Formula	Space group	Method	Computed band gap [eV]
Sr2HgSbO6	Fm-3m	r2SCAN meta-GGA	0.00
Bi7Mg5SiB15O40	P1	HSE06 hybrid DFT	4.36
CaBe2P2	P-3m1	r2SCAN meta-GGA	1.02
KTi2SbO6	Pma2	r2SCAN meta-GGA	2.60